Simulation summary

HSE06 gives LiYS2 (space group I41/amd) a calculated direct band gap of 2.960 eV.

LDA gives rhombohedral Na2SnTeO6 (space group No. 146) a calculated band gap Eg of 2.59 eV.

PBEsol predicts that CdZrZn2 (space group P4/mmm) (on the lattice of MgZrZn2) has a D(E) averaged from about 0.2 eV below to about 0.2 eV above EF of 0.427 states/eV per atom, a mean magnitude of the group velocity on the Fermi surface of 6.196 10⁵ m/s, an unscreened plasma energy averaged over polarisation directions of 5.327 eV, an in-plane Drude plasma frequency of 5.349 eV, a Drude plasma energy ħω_p along the c axis of 5.283 eV and a direction-averaged resistivity scaling figure of merit (ρ0λ) of 12.08 10⁻¹⁶ Ω m².

r2SCAN predicts that rhombohedral BeCd2ZnTe4 (space group No. 160) (+2% biaxial strain in the (0001) plane) (remark: without LO-TO splitting) has a highest phonon wavenumber at q = 0 (without LO–TO splitting) of 460 cm-1.

PBEsol predicts that rhombohedral Li2Cd2PSb (space group No. 160) has a compression modulus of 50 GPa.

HSE06 predicts that B2 nickel monoaluminide (+4.5% shear strain between [001] and [110]) has a calculated band gap Eg of 0.00 eV. Experimentally, unstrained NiAl (CsCl structure, Pm-3m) has a band gap of 0 eV (metallic, no gap).

r2SCAN predicts that Sc3In2AlN6 (space group P-3m1) has a me* of 0.62 mₑ.

optB88-vdW predicts that Ti2CoAl3 (space group R-3m) has a D(E) averaged from about 0.2 eV below to about 0.2 eV above EF of 1.045 states/eV per atom.